First-principles data

α-aluminum(III) oxide, point defect Ag_Al, charge +1, spin 1/2, about C1 symmetry, nucleus: O with 3 Al at 1.83 to 1.94 Å and 1 Ag at 2.07 Å, 2.07 Å from the atom with the most spin by r2SCAN on HSE06 geometries (remark: in a test radical the isotropic part was over 25% off the all-electron value) -> isotropic ¹⁷O hyperfine coupling a -68.4 MHz, axial ¹⁷O hyperfine coupling b (A∥ = a + 2b) -38.3 MHz
polar orthorhombic hafnium(IV) oxide (Pca21, no. 29), (Mg_Hf–Si_Hf) defect complex, charge -3, spin 1/2, about C1 symmetry, nucleus: O with 1 Si at 1.68 Å and 2 Hf at 2.17 to 2.21 Å, 1.68 Å from the atom with the most spin by r2SCAN on HSE06 geometries (remark: the electron may be partly the host's own; in a test radical the isotropic part was over 25% off the all-electron value) -> isotropic ¹⁷O hyperfine coupling a -71.2 MHz, axial ¹⁷O hyperfine coupling b (A∥ = a + 2b) -10.8 MHz
monoclinic zirconium(IV) oxide, point defect Ag_Zr, charge +2, spin 1/2, about C1 symmetry, nucleus: O with 3 Zr at 2.07 to 2.13 Å, 2.67 Å from the atom with the most spin by HSE06 (remark: a lower, rearranged state exists) -> isotropic ¹⁷O hyperfine coupling a -8.82 MHz, axial ¹⁷O hyperfine coupling b (A∥ = a + 2b) -11.1 MHz, net spin on the atom (in its Voronoi cell) 0.064 electrons, net s spin on the atom (in its PAW sphere) 0.002 electrons, net p spin on the atom (in its PAW sphere) 0.057 electrons
hafnium zirconate (HfZrO4) (Pc, no. 7), (La_Hf–H_i) defect complex, polar orthorhombic phase, Hf and Zr in alternate (001) planes, charge -1, spin 1/2, about C1 symmetry, nucleus: O with 1 Hf at 2.10 Å, 2 Zr at 2.12 to 2.20 Å and 1 La at 2.50 Å, 2.2 Å from the atom with the most spin by DD-PBE0 on HSE06 geometries (remark: this charge is never the stable one) -> isotropic ¹⁷O hyperfine coupling a -6.75 MHz, axial ¹⁷O hyperfine coupling b (A∥ = a + 2b) -5.40 MHz, quadrupole coupling eQVzz/h of ¹⁷O 1.94 MHz, net spin on the atom (in its Voronoi cell) 0.055 electrons